Computed values

| Compound | Space group | Method | Remark | Mixing enthalpy with respect to Cm In4AlAs3Sb2 and Cm In4AlN3Sb2 [meV atom⁻¹] |
|---|---|---|---|---|
| In4AlAsN2Sb2 | Cm | PBEsol | doubtful: the cell and its end members may not have kept one structure | 65.94 |